Simulation summary

optB86b-vdW predicts that the bilayer of one H-WTe₂ layer on one polar CuInP₂S₆ layer (√3×√3 on 1×1 cells, rotated by 30°, the polar layer strained to fit, the polar layer's dipole away from H-WTe2, which lies on its side without the Cu) (remark: not checked against measurements) has an electrostatic potential offset of the upper vacuum from the lower vacuum of -0.300 V.